{"formula": "Ca/Nb co-doped rocksalt GaN with 33.3% Ca and 16.7% Nb on the cation sites", "case": "0 GPa, Ga24Ca16Nb8N48 quasirandom supercell, single configuration", "xc": "r²SCAN+rVV10", "effective number of nearest neighbors of N": 3.8, "d_mean(N), bond length [Å]": 2.093}
{"formula": "Be-Ti co-doped h-BN-like AlN (12.5% Be, 12.5% Ti of cation sites), constrained to be planar", "case": "0 GPa, Al36Be6Ti6N48 quasirandom supercell, single configuration", "xc": "r²SCAN+rVV10", "effective number of nearest neighbors of N": 4.5, "d_mean(N), bond length [Å]": 1.930}
{"formula": "In-Y codoped zincblende AlN with 16.7% and 16.7% of the cations replaced, respectively", "case": "0 GPa, Al32In8Y8N48 quasirandom supercell, single configuration", "xc": "r²SCAN+rVV10", "effective number of nearest neighbors of N": 3.5, "d_mean(N), bond length [Å]": 1.958}
{"formula": "In/La co-doped rocksalt AlN with 8.33% In and 8.33% La on the cation sites", "case": "0 GPa, Al40In4La4N48 quasirandom supercell, single configuration", "xc": "r²SCAN+rVV10", "effective number of nearest neighbors of N": 4.8, "d_mean(N), bond length [Å]": 2.038}
{"formula": "Sr-Ti co-doped h-BN-like GaN (25% Sr, 25% Ti of cation sites), constrained to be planar", "case": "0 GPa, Ga24Sr12Ti12N48 quasirandom supercell, single configuration", "xc": "r²SCAN+rVV10", "effective number of nearest neighbors of N": 3.0, "d_mean(N), bond length [Å]": 1.970}
{"formula": "Zn-Zr co-doped h-BN-like AlN (8.33% Zn, 8.33% Zr of cation sites), constrained to be planar", "case": "Al40Zn4Zr4N48 SQS supercell, one configuration, coherent with wurtzite (0001) at +2% biaxial strain", "xc": "r²SCAN+rVV10", "effective number of nearest neighbors of N": 3.8, "d_mean(N), bond length [Å]": 1.896}
{"formula": "rock salt AlN with Be on 25% of the cation sites and Sn on 25% of the cation sites", "case": "stress-free, one quasi-random Al24Be12Sn12N48 cell", "xc": "r²SCAN+rVV10", "effective number of nearest neighbors of N": 4.2, "d_mean(N), bond length [Å]": 1.956}
{"formula": "Be-Ti codoped zincblende AlN with 25% and 25% of the cations replaced, respectively", "case": "0 GPa, Al24Be12Ti12N48 quasirandom supercell, single configuration", "xc": "r²SCAN+rVV10", "effective number of nearest neighbors of N": 3.9, "d_mean(N), bond length [Å]": 1.876}
{"formula": "Sr/Hf co-doped rocksalt GaN with 4.17% Sr and 4.17% Hf on the cation sites", "case": "0 GPa, Ga44Sr2Hf2N48 quasirandom supercell, single configuration", "xc": "r²SCAN+rVV10", "effective number of nearest neighbors of N": 5.7, "d_mean(N), bond length [Å]": 2.119}
{"formula": "antipolar orthorhombic (Pbca) Hf0.5Zr0.5O2 with N on 3.12% of the anion sites and F on 3.12% of the anion sites", "case": "stress-free, one quasi-random Hf16Zr16O60N2F2 cell", "xc": "r²SCAN+rVV10", "effective number of nearest neighbors of N": 4.0, "d_mean(N), bond length [Å]": 2.121, "effective number of nearest neighbors of F": 2.9, "d_mean(F), bond length [Å]": 2.248}
{"formula": "Be/Ge co-doped rocksalt GaN with 8.33% Be and 8.33% Ge on the cation sites", "case": "0 GPa, Ga40Be4Ge4N48 quasirandom supercell, single configuration", "xc": "r²SCAN+rVV10", "effective number of nearest neighbors of N": 5.3, "d_mean(N), bond length [Å]": 2.053}
{"formula": "vacancy-compensated N-doped Hf0.5Zr0.5O2 in the antipolar Pbca phase (anion sites 3.12% N, O sites 1.56% vacant)", "case": "Hf16Zr16O61N2 SQS supercell, one configuration, matched to the polar phase's (111) plane at +2% biaxial strain, own lowest-energy orientation", "xc": "r²SCAN+rVV10", "effective number of nearest neighbors of N": 3.8, "d_mean(N), bond length [Å]": 2.144}
{"formula": "Sr-Sn codoped zincblende GaN with 12.5% and 12.5% of the cations replaced, respectively", "case": "0 GPa, Ga36Sr6Sn6N48 quasirandom supercell, single configuration", "xc": "r²SCAN+rVV10", "effective number of nearest neighbors of N": 3.6, "d_mean(N), bond length [Å]": 1.981}